Simulation summary

* RhMgTlI6 in P312: HSE06 E_f -0.82 eV/atom